Simulation summary

Compound	Symmetry	System	Theory	Remark	Ionization energy [eV]
PbClI	P3m1	freestanding sheet, 1-layer	HSE06	doubtful	7.32
Ge2BiSb3Te8	Pm	sheet, 1 layer	HSE06@PBE	doubtful	5.30
WMoS3Se	C2/m	sheet, 3 layers	rVV10	doubtful	5.07
PbSnSSe	R-3m	(10-10) surface, 6.0 Å film	rSCAN	-	5.03
(010) Bi2Ba5O2 surface	C2/m	slab thickness = 5.5 Å	r2SCAN	-	1.98
(11-20) Ca2NBr surface	R-3m	slab thickness = 7.3 Å	LDA	-	3.42
(11-20) ordered Hg0.25Zn0.75S0.25Te0.75 surface	P3m1	slab thickness = 4.2 Å	HSE06	-	6.12
(100) TlKS surface	P21/m	slab thickness = 5.6 Å	LDA	-	3.70
(010) K2RbCl3 surface	Immm	slab thickness = 6.4 Å	TPSS	-	6.15
BaTeO4	P21/c	(001) surface, 6.8 Å film	PBEsol	-	5.42
ordered WSe0.5Te1.5	Pmc21	freestanding sheet, 3 layers thick	LDA	doubtful	4.52
SrCa3Ge2	Pmc21	(110) surface, 12.8 Å film	optPBE-vdW	-	2.71